crystal & space group & system & theory & remark & result \\
\hline
β-Si$_{3}$N$_{4}$ & - & Mn$_{Si}$, total magnetic moment 3 μB for q = 0 and 4 μB for q = -1 & HISS & this method missed its lab check & transition level above valence band (0/-1) 1.60 eV; transition level below conduction band (0/-1) 5.03 eV \\
monoclinic HfO$_{2}$ & #14 & Pd$_{Hf}$, most favourable atomic arrangement for each defect charge & r2SCAN & not checked against measurements & transition level above valence band (0/-1) 1.79 eV; pressure coefficient of the transition level's height above the valence band (0/-1) 30 meV/GPa; pressure coefficient of the transition level's depth below the conduction band (0/-1) -25 meV/GPa \\
C on Se's site beside a vacancy of Se across the layer in free-standing monolayer 2H-WSe2 & - & - & dielectric-dependent range-separated hybrid r²SCAN & a charge is only barely stable; such values missed their lab check & transition level above valence band (+1/0) 0.08 eV; transition level below conduction band (+1/0) 2.49 eV; transition level relative to the vacuum level (+1/0) -5.68 eV \\
Pd substitutional at the S site of freestanding single-layer 2H-MoS$_{2}$ & - & - & dielectric-dependent range-separated hybrid r²SCAN & such values missed their lab check & transition level above valence band (0/-1) 2.44 eV; transition level below conduction band (0/-1) 0.31 eV; transition level relative to the vacuum level (0/-1) -4.22 eV \\
4H-SiC & P63mc & interstitial H, in its lowest form at each charge & r2SCAN & not checked against measurements & transition level above valence band (+1/-1) 1.34 eV; pressure coefficient of the transition level's height above the valence band (+1/-1) 2 meV/GPa; pressure coefficient of the transition level's depth below the conduction band (+1/-1) 1 meV/GPa \\
Ti interstitial impurity inside a free-standing trigonal-prismatic (2H) WS$_{2}$ monolayer & - & - & HSE06 & the same atoms are lower as another defect; such values missed their lab check & transition level above valence band (+1/0) 0.35 eV; transition level below conduction band (+1/0) 2.01 eV; transition level relative to the vacuum level (+1/0) -5.76 eV; transition level above valence band (0/-1) 1.75 eV; transition level below conduction band (0/-1) 0.62 eV; transition level relative to the vacuum level (0/-1) -4.37 eV \\
Si-I & - & Au$_{Si}$-Al$_{Si}$ complex, total magnetic moment 1 μB for q = +1 and 2 μB for q = 0 & r2SCAN & the spin is unsure; depends on the cell's size; this method missed its lab check & transition level above valence band (+1/0) 0.06 eV; transition level below conduction band (+1/0) 0.71 eV \\
HfZrO$_{4}$ & #65 & W$_{i}$ & DD-RSH-CAM & a lower state may be missing; spin-orbit coupling matters here, and is left out; less sure for a partly filled d or f shell; an unsure finite-size correction; this method missed its lab check & transition level above valence band (+6/+5) 2.91 eV; transition level below conduction band (+6/+5) 3.54 eV \\
h-BN & - & Zr$_{B}$ & HSE06 & less sure for a partly filled d or f shell; the host's gap may be too narrow; this method missed its lab check & transition level above valence band (+1/0) 3.69 eV; transition level below conduction band (+1/0) 1.83 eV; transition level above valence band (0/-1) 4.55 eV; transition level below conduction band (0/-1) 0.96 eV \\
ferroelectric orthorhombic ZrO$_{2}$ & - & Ag$_{Zr}$ & r²SCAN with HSE06 band edges & less sure for a partly filled d or f shell; the host's gap may be too narrow & transition level above valence band (-2/-3) 2.91 eV; transition level below conduction band (-2/-3) 2.59 eV \\